| crystal | symmetry | functional | result |
|---|---|---|---|
| ZrTiNb | I212121 | r²SCAN | average QTAIM atomic volume of Zr 18.7 Å3; average QTAIM atomic volume of Ti 15.5 Å3; average QTAIM atomic volume of Nb 25.1 Å3 |
| Sr5Sn2As | I4/mcm | r²SCAN | average QTAIM atomic volume of Sr 23.9 Å3; average QTAIM atomic volume of Sn 50.2 Å3; average QTAIM atomic volume of As 55.5 Å3 |
| YMn₃Ni₂ | Amm2 | r²SCAN | average QTAIM atomic volume of Y 15.5 Å3; average QTAIM atomic volume of Mn 15.3 Å3; average QTAIM atomic volume of Ni 16.3 Å3 |
| Ba₂Ni | C2/m | r2SCAN+rVV10 | average QTAIM atomic volume of Ba 50.4 Å3; average QTAIM atomic volume of Ni 28.1 Å3 |
| U₃TiSb₅ | P6₃/mcm | r2SCAN+rVV10 | average QTAIM atomic volume of U 22.5 Å3; average QTAIM atomic volume of Ti 12.2 Å3; average QTAIM atomic volume of Sb 29.4 Å3 |
| ordered Ba₀.₅Sr₀.₅In₀.₅Ga₀.₅ | F4̄3m | r²SCAN | average QTAIM atomic volume of Ba 30.0 Å3; average QTAIM atomic volume of Sr 22.8 Å3; average QTAIM atomic volume of In 45.2 Å3; average QTAIM atomic volume of Ga 40.5 Å3 |
| Ni₂Pd₉Cu | P4/mmm | r²SCAN | average QTAIM atomic volume of Ni 11.1 Å3; average QTAIM atomic volume of Pd 15.1 Å3; average QTAIM atomic volume of Cu 11.2 Å3 |
| CeYCu₂O₂Se₂ | P4mm | r²SCAN | average QTAIM atomic volume of Ce 18.3 Å3; average QTAIM atomic volume of Y 13.8 Å3; average QTAIM atomic volume of Cu 13.4 Å3; average QTAIM atomic volume of O 12.7 Å3; average QTAIM atomic volume of Se 26.0 Å3 |
| FePtTe4 | P2/m | r2SCAN+rVV10 | average QTAIM atomic volume of Fe 12.6 Å3; average QTAIM atomic volume of Pt 20.8 Å3; average QTAIM atomic volume of Te 28.7 Å3 |
| NaTlIrF₆ | P3̄1c | r²SCAN | average QTAIM atomic volume of Na 8.4 Å3; average QTAIM atomic volume of Tl 32.2 Å3; average QTAIM atomic volume of Ir 12.4 Å3; average QTAIM atomic volume of F 16.6 Å3 |
| CeAc₂CuS₅ | Cmc2₁ | r²SCAN | average QTAIM atomic volume of Ce 20.0 Å3; average QTAIM atomic volume of Cu 13.6 Å3; average QTAIM atomic volume of Ac 23.9 Å3; average QTAIM atomic volume of S 27.6 Å3 |
| Ba₇Al₃N₂ | P2/m | r²SCAN | average QTAIM atomic volume of Ba 31.2 Å3; average QTAIM atomic volume of Al 50.9 Å3; average QTAIM atomic volume of N 19.8 Å3 |
| VFeSb | P-3m1 | r²SCAN | average QTAIM atomic volume of V 11.9 Å3; average QTAIM atomic volume of Fe 13.1 Å3; average QTAIM atomic volume of Sb 23.5 Å3 |
| Sr₅Zn | C2/m | r²SCAN | average QTAIM atomic volume of Sr 45.3 Å3; average QTAIM atomic volume of Zn 57.4 Å3 |
| RaFeAsO | P4/nmm | r²SCAN | average QTAIM atomic volume of Ra 31.8 Å3; average QTAIM atomic volume of Fe 14.7 Å3; average QTAIM atomic volume of As 32.3 Å3; average QTAIM atomic volume of O 16.5 Å3 |
| UFe₅Si₃ | P4/mmm | r²SCAN | average QTAIM atomic volume of U 19.7 Å3; average QTAIM atomic volume of Fe 11.6 Å3; average QTAIM atomic volume of Si 14.7 Å3 |
| NaMoO₂ | P2/c | r2SCAN+U | average QTAIM atomic volume of Na 7.7 Å3; average QTAIM atomic volume of Mo 12.5 Å3; average QTAIM atomic volume of O 13.3 Å3 |
| Ca₆PN₂ | C2/m | r²SCAN | average QTAIM atomic volume of Ca 18.5 Å3; average QTAIM atomic volume of P 46.0 Å3; average QTAIM atomic volume of N 23.6 Å3 |
| Na4Ce3TbS8 | R-3m | r²SCAN | average QTAIM atomic volume of Na 9.7 Å3; average QTAIM atomic volume of Ce 20.2 Å3; average QTAIM atomic volume of Tb 16.4 Å3; average QTAIM atomic volume of S 34.3 Å3 |
| CrMnFeGe | I-4m2 | r²SCAN | average QTAIM atomic volume of Cr 11.7 Å3; average QTAIM atomic volume of Mn 12.1 Å3; average QTAIM atomic volume of Fe 12.8 Å3; average QTAIM atomic volume of Ge 17.4 Å3 |
| BiW₄O₁₂ | Fmmm | r2SCAN+U | average QTAIM atomic volume of Bi 15.2 Å3; average QTAIM atomic volume of W 9.4 Å3; average QTAIM atomic volume of O 14.0 Å3 |
| CaLa₂Au | P4mm | r²SCAN | average QTAIM atomic volume of Ca 17.6 Å3; average QTAIM atomic volume of La 37.5 Å3; average QTAIM atomic volume of Au 36.8 Å3 |
| Li2PaSnSe4 | P2/m | r²SCAN | average QTAIM atomic volume of Li 4.3 Å3; average QTAIM atomic volume of Pa 21.5 Å3; average QTAIM atomic volume of Sn 22.9 Å3; average QTAIM atomic volume of Se 36.0 Å3 |
| Li₂CrTiSe₄ | P2/m | r²SCAN | average QTAIM atomic volume of Li 3.8 Å3; average QTAIM atomic volume of Cr 10.9 Å3; average QTAIM atomic volume of Ti 10.4 Å3; average QTAIM atomic volume of Se 30.6 Å3 |
| Rb₂CoTe₃O₁₂ | R3̄m | r²SCAN | average QTAIM atomic volume of Rb 26.2 Å3; average QTAIM atomic volume of Co 6.7 Å3; average QTAIM atomic volume of Te 8.5 Å3; average QTAIM atomic volume of O 13.7 Å3 |
| Cs₂AgU₃S₈ | Cm | r2SCAN+rVV10 | average QTAIM atomic volume of Cs 39.0 Å3; average QTAIM atomic volume of Ag 20.3 Å3; average QTAIM atomic volume of U 19.2 Å3; average QTAIM atomic volume of S 31.9 Å3 |
| Ba₂IrGa₂ | R3̄m | r2SCAN+rVV10 | average QTAIM atomic volume of Ba 42.5 Å3; average QTAIM atomic volume of Ir 28.4 Å3; average QTAIM atomic volume of Ga 20.8 Å3 |
| Ba₆Ga₂Sb | Immm | r²SCAN | average QTAIM atomic volume of Ba 39.0 Å3; average QTAIM atomic volume of Ga 43.2 Å3; average QTAIM atomic volume of Sb 66.1 Å3 |